Calculations on the surface reaction CH3OH_ads → CH3O_ads + H_ads on single-crystal Mo(110) with RPBE//rev-vdW-DF2 (remark: not checked against measurements) yield a reaction energy (each species adsorbed separately) of -1.29 eV.

With r²SCAN, we obtain for an O atom (bonded to 2 In and 2 Zn; 2.55 Å from the defect) at interstitial H (charge -1; as H on metal; nearest metals In at 1.8 Å, Zn at 2.0 Å, Zn at 2.4 Å, Zn at 2.5 Å and In at 3.2 Å) in InGaZnO4 in a low-density amorphous state at 5.24 g/cm³ (remark: not checked against measurements; a learned potential made the glass; usually not the lowest form at this charge; without the cell's charged background, about 0.2 eV higher per unit of positive charge; with the core hole its sign may differ) an initial-state O 1s binding-energy shift (relative to its element's mean in the defect-free film) of -0.08 eV and an initial-state O 1s binding-energy shift (relative to the same atom without the defect) of -0.24 eV.

With PBEsol on r²SCAN+rVV10 geometries, we obtain for a free-standing HfO2 slab (parent phase: polar orthorhombic Pca21, orientation: (010), cation layers: 12) (bare slab, polar direction along c) (remark: not checked against measurements) a surface energy (mean of both faces) of 1.92 J/m2, an energy relative to the bulk monoclinic (P21/c) phase of 322.1 meV per cation, an energy of the crystal that it was cut from relative to the bulk monoclinic (P21/c) phase of 60.0 meV per cation and a magnitude of the difference between its faces' vacuum levels of 0.00 eV.

Calculations on a Ru atom (in a molecule with no bond to the surface; bonded to 10 C) of intact adsorbed (benzene)(1,3-cyclohexadiene)ruthenium on amorphous SiO2 with 4.1 OH per nm² (coverage 0.69 per nm²) with r²SCAN on r²SCAN+rVV10 geometries (remark: one small patch, and a learned potential made the glass; the surface is metastable, as it has a lower form) yield a Bader charge of Ru (ground state) of 0.55 e, a Bader charge of Ru (with the core hole, counting its charge) of 0.28 e and an adsorbate's gain of Bader electrons with the core hole (which overstates the charge transfer) of 0.07.